First-principles data

formula; space group; method; remark; energy of mixing from In2AsSb and In2PSb in the Cm structure [meV/atom]
In4AsPSb2; Cm; HSE06 hybrid DFT; doubtful: it includes the strain energy of another functional's geometry; 1.419